First-principles data

PBEsol gives intermetallic RhBi₂ (space group C2/m) a mean distance from the Rh site to its 8 nearest neighbours of 2.790 Å.

r2SCAN gives intermetallic Ca₃RhCu (space group P2₁/m) a mean distance from the Rh site to its 8 nearest neighbours of 3.036 Å.